Crystal  Symmetry  System  Theory  Remark  Result
MgTa2B6  P6/mmm  -  r²SCAN  -  elastic constant C33 479.2 GPa; elastic constant C44 239.1 GPa; Poisson's ratio (Hill average) 0.148; longitudinal speed of sound in a polycrystal 8.032 km/s; transverse speed of sound in a polycrystal 5.162 km/s; elastic Debye temperature 808.7 K
NaSr2Fe2N3  C2/c  -4.5% uniaxial strain along [100]  r²SCAN  doubtful  hole mass (harmonic mean over directions) 1.224 m_e
W2MnPtNi2  P4mm  -0.8% biaxial strain in the (100) plane  PET-OMat-S (machine-learned potential)  -  energy relative to the unstrained cell 2.436 meV/atom; mean in-plane stress, positive in tension -3.669 GPa
Cs4TaSb3N8  P-4  -  OFR2  -  calculated band gap 1.62 eV